Calculations on a two-dimensional (2D) nanosheet of MnNiS4 in C2/m (layer number N = 1) with MS-PBEl (remark: doubtful: it includes the strain energy of another functional's geometry) yield a formation energy of -0.40 eV per atom.
With hybrid DFT (HSE06), we obtain for the (001) surface plane of Nb2VC2 in C2/m (16.5 Å thick layer) a calculated band gap of 0.00 eV.
With N12-SX, we obtain for a two-dimensional (2D) nanosheet of Re2S3Se in P-1 (number of layers: 2) an ionization potential of 6.02 eV.
Calculations on a neutral vacant Ni site in Y2NiGe3 in P6/mmm (supercell size: 24 atoms) with DFT (r2SCAN) yield a mean outward shift of the defect site's first shell of neighbours of -0.211 Å and a largest shift of a host atom of 0.211 Å.
With DFT (PBEsol), we obtain for the (101) surface plane of Ag2Cu in P4/nmm (8.2 Å thick layer) a work function of 4.47 eV.
With DFT (r2SCAN), we obtain for a neutral O vacancy (site 2 of 2) in BaSr2Ti3O9 in P-3m1 (30-atom cell) a mean outward shift of the defect site's first shell of neighbours of 0.140 Å and a largest shift of a host atom of 0.141 Å.
With hybrid DFT (HSE06), we obtain for the (100) surface of ZnInNO in Pca21 (5.9 Å film) a mean distance to the nearest neighbour of 1.920 Å, a distance between the film's outermost nuclei of 4.446 Å and a shortest distance between two atoms of 1.868 Å.
With DFT-LDA, we obtain for the (010) surface plane of Mg2CdS2Se in Cmc21 (10.7 Å thick layer) an ionization potential of 6.34 eV.